{"compound": "Cs3CoFeO5 (cesium cobalt iron oxide)", "space_group": "Ama2", "method": "r2SCAN+U", "D_calc [g/cm3]": 4.44, "energy above the lowest-energy combination of other phases [meV per atom]": 49}
{"compound": "Sc2BrCl2", "space_group": "C2/m", "method": "r2SCAN+rVV10", "D_calc [g/cm3]": 3.43, "energy above the lowest-energy combination of other phases [meV per atom]": 21, "cohesive energy per atom [eV atom⁻¹]": 4.42}
{"compound": "intermetallic V2ReIr", "space_group": "Fm-3m", "system": "NSP calculation", "method": "DFT (r2SCAN)", "D_calc [g/cm3]": 14.54, "cohesive energy per atom [eV atom⁻¹]": 6.38, "DOS at EF [per eV per atom]": 1.26}
{"compound": "LaNi5P3", "space_group": "Cmcm", "method": "DFT-PBE", "D_calc [g/cm3]": 7.09, "energy above the lowest-energy combination of other phases [meV per atom]": -56, "cohesive energy per atom [eV atom⁻¹]": 5.10, "DOS at EF [per eV per atom]": 0.71}
{"compound": "KBe2H5 (potassium beryllium hydride)", "space_group": "P6mm", "method": "DFT (r2SCAN)", "D_calc [g/cm3]": 1.21, "energy above the lowest-energy combination of other phases [meV per atom]": -2, "cohesive energy per atom [eV atom⁻¹]": 2.73}
{"compound": "LiEu2CuSb2 (lithium europium copper antimonide)", "space_group": "Pmmn", "method": "DFT (r2SCAN)", "D_calc [g/cm3]": 6.72, "energy above the lowest-energy combination of other phases [meV per atom]": 22, "cohesive energy per atom [eV atom⁻¹]": 3.44, "DOS at EF [per eV per atom]": 0.14}
{"compound": "SrRh2H7 (strontium rhodium hydride)", "space_group": "Fd-3m", "method": "DFT (r2SCAN)", "D_calc [g/cm3]": 5.78, "cohesive energy per atom [eV atom⁻¹]": 3.17, "DOS at EF [per eV per atom]": 0.05}
{"compound": "Ba2GeSe4", "space_group": "P21/m", "method": "DFT-PBE", "D_calc [g/cm3]": 4.94, "energy above the lowest-energy combination of other phases [meV per atom]": 37, "cohesive energy per atom [eV atom⁻¹]": 3.91}